First-principles data

At the r2SCAN+rVV10 level, the reaction Si3H8(g) → Si2H5* + SiH3* (dissociative adsorption) at two neighbouring atoms of a step's edge (bare Si and bare Si) on 2×1-reconstructed Si(001) with unrebonded SB steps, otherwise H-terminated (A = 4.73 nm² per surface cell) shows a Si-Si distance at the transition state (a bond that the reaction forms, shorter of two) of 2.51 Å, a Si-Si distance at the transition state (a bond that the reaction forms, longer of two) of 3.19 Å, a TS bond length of the Si–Si bond that is cleaved of 2.49 Å and a lower bound on the size of the imaginary frequency along the reaction coordinate at the TS of 359 cm-1.